PBEsol+SOC predicts that Li3TaSe4 (P-43m, no. 215) has a computed minimum vertical band gap of 2.839 eV.
r2SCAN+SOC predicts that InGa6Sb7 (I-4m2, no. 119) (remark: doubtful: the gap is so narrow that the bands may be crossed or inverted) has a computed minimum vertical band gap of 0.066 eV.
LAK predicts that Mg2Si (Fm-3m) has a computed minimum vertical band gap of 2.816 eV. Measurements on Mg2Si (Fm-3m) find a smallest direct gap of 2.27 eV (antifluorite, E0 transition at k = 0, tentative assignment, electroreflectance).
r2SCAN+D3(BJ) gives Bi4As2S3 (P-3m1, no. 164) a computed minimum vertical band gap of 0.966 eV.